DFT results

Task: estimate the r2SCAN result for a V_Si center in beta-silicon nitride (charge q = -2, host site N (CN 3, d(N–Si) = 1.73 Å)).
Answer: Bader atomic charge at a single N site (distance to defect centre: 4.9 Å) -2.32 e